Formula; Case; Method; Remark; Result
two-step thermal ALD of CoSi by exposure of Co/Si-terminated CoSi(100) to the (η⁵-C5H5)Co(CO)2 precursor and then the SiH3CH3 co-reactant; doses: 10 Pa for 2 s then 100 Pa for 10 s, with 5 s purges; a mean-field microkinetic model on RPBE//rev-vdW-DF2 (worse than guessing on published processes); "this model missed its lab check; growth from the precursor alone may be false; the model has no sink for the precursor's carbon, so any that stays limits growth; self-limited growth, off the film's composition, with solid C favoured"; "net Co growth per cycle (400 °C) 2.7 atoms/nm²; net Si growth per cycle (400 °C) 5.4 atoms/nm²"
thermal ALD of CoSi2 on Si-terminated CoSi2(111) from Co(Me-amd)2, then SiCl4, then H2; doses: 10 Pa for 2 s then 100 Pa for 10 s then 100 Pa for 10 s, with 5 s purges, Me-amd: N,N'-dimethylacetamidinate; a mean-field microkinetic model on r2SCAN+rVV10//rev-vdW-DF2 (worse than guessing on published processes); "this model missed its lab check; growth from the precursor alone may be false; the precursor already loosens a ligand as it lands; the model has no sink for the precursor's carbon, so any that stays limits growth; the precursor may be bound too weakly, as this method favours another spin; unlimited, CVD-like growth from an endless supply of gas, off the film's composition, with solid C favoured"; "net Co growth per cycle (200 °C) 2.3 atoms/nm²; net Si growth per cycle (200 °C) 0.00 atoms/nm²; net Co growth per cycle (300 °C) 92 atoms/nm²; net Si growth per cycle (300 °C) 0.053 atoms/nm²; net Co growth per cycle (400 °C) 4000 atoms/nm²; net Si growth per cycle (400 °C) 0.041 atoms/nm²"